DFT results

Task: estimate the DFT-r2SCAN result for the alpha-ThSi2-type lanthanum disilicide(110) surface (I4_1/amd, No. 141).
Answer: surface energy σ 0.83 J m⁻²

Task: estimate the DFT-r2SCAN result for the Mg5PdSi(201) surface (P4/mmm, No. 123).
Answer: surface energy σ 0.89 J m⁻²

Task: estimate the DFT-r2SCAN result for the BaNbO3(111) surface (P23, No. 195).
Answer: surface energy σ 0.94 J m⁻²

Task: estimate the DFT-r2SCAN result for the S2TiTl(0001) surface (P6_3/mmc, No. 194).
Answer: surface energy σ 0.12 J m⁻²

Task: estimate the r2SCAN+rVV10 result for the Co2SnTeZr2(102) surface (I-42d, No. 122) (no spin).
Answer: surface energy σ 2.05 J m⁻²

Task: estimate the DFT-r2SCAN result for the O6Pt2Ti(100) surface (Pnn2, No. 34) (remark: may be polar).
Answer: surface energy σ 1.53 J m⁻²

Task: estimate the DFT-PBEsol result for the Bi3O11Ti3(100) surface (Pn-3, No. 201).
Answer: surface energy σ 0.75 J m⁻²

Q: What does DFT-PBEsol give for the thallium monosulfide(210) surface (Fm-3m, No. 225)?
A: The surface energy σ is 0.29 J m⁻².

Task: estimate the r2SCAN+rVV10 result for the Ag3CsLa2Te5(001) surface (Cmcm, No. 63).
Answer: surface energy σ 0.42 J m⁻²

Task: estimate the DFT-r2SCAN result for the Al4BCuSe8(210) surface (F-43m, No. 216).
Answer: surface energy σ 0.15 J m⁻²

Task: estimate the DFT-r2SCAN result for the Al3O6Pt7(01-11) surface (P-3m1, No. 164).
Answer: surface energy σ 1.60 J m⁻²

Q: What does r2SCAN+rVV10 give for the Sb2SnTe4(10-1) surface (P2/m, No. 10)?
A: The surface energy σ is 0.28 J m⁻².

Task: estimate the DFT-r2SCAN result for the luzonite-type Ga0.75Al0.25As(110) surface.
Answer: surface energy σ 0.75 J m⁻²

Task: estimate the DFT-PBEsol result for the CsF2NbO2(102) surface (Pc, No. 7).
Answer: surface energy σ 0.48 J m⁻²

Task: estimate the DFT-r2SCAN result for the CoN2Ti(112) surface (I-42d, No. 122) (remark: may be polar).
Answer: surface energy σ 1.87 J m⁻²

Task: estimate the r2SCAN+rVV10 result for the As4Cs2P3Tl(100) surface (Cc, No. 9).
Answer: surface energy σ 0.29 J m⁻²

Task: estimate the DFT-r2SCAN result for the (100) surface of Hf4TaNbAl2 (Amm2).
Answer: surface energy σ 2.09 J m⁻²

Task: estimate the r2SCAN+D4 result for the GaGeSe(10-13) surface (P3m1, No. 156).
Answer: surface energy σ 0.71 J m⁻²

Q: What does DFT-r2SCAN give for the AlCu6Si(010) surface (Pmm2, No. 25)?
A: The surface energy σ is 1.40 J m⁻².

Q: What does DFT-r2SCAN give for the C2N7Na5(301) surface (I4/mmm, No. 139) (remark: may be polar)?
A: The surface energy σ is 0.67 J m⁻².

Task: estimate the r2SCAN+rVV10 result for the Br2CsF3MoO(011) surface (C2/m, No. 12) (remark: perhaps lowered by a distortion).
Answer: surface energy σ 0.13 J m⁻²

Q: What does DFT-r2SCAN give for the (010) surface of Bi2O2(TeO3) (Cm)?
A: The surface energy σ is 0.41 J m⁻².

Q: What does r2SCAN+rVV10 give for the (-121) surface of C10H17 (P-1)?
A: The surface energy σ is 0.11 J m⁻².

Q: What does DFT-r2SCAN give for the Cu3MnS5Zn(01-18) surface (R3m, No. 160)?
A: The surface energy σ is 0.56 J m⁻².

Task: estimate the DFT-PBEsol result for the BCMoSc(111) surface (Cmcm, No. 63).
Answer: surface energy σ 1.97 J m⁻²

Task: estimate the r2SCAN+rVV10 result for the (10-10) surface of Ga2Si3Se2 (P-3m1).
Answer: surface energy σ 1.20 J m⁻²

Q: What does DFT-r2SCAN give for the (21-30) surface of NbZn2 (P63/mmc)?
A: The surface energy σ is 2.14 J m⁻².

Task: estimate the DFT-r2SCAN result for the (0001) surface of covellite CuS (P63/mmc).
Answer: surface energy σ 0.46 J m⁻²

Task: estimate the r2SCAN+D4 result for the BC2ClF12OS(01-1) surface (P1, No. 1).
Answer: surface energy σ 0.06 J m⁻²

Q: What does DFT-r2SCAN give for the AgAuI4Zn(101) surface (I-4, No. 82)?
A: The surface energy σ is 0.04 J m⁻².

Q: What does DFT-r2SCAN give for the C9CaN18Na12Sr2(0001) surface (P-3m1, No. 164)?
A: The surface energy σ is 0.88 J m⁻².

Task: estimate the DFT-r2SCAN result for the Mg6O8Pd(211) surface (Fm-3m, No. 225).
Answer: surface energy σ 2.28 J m⁻²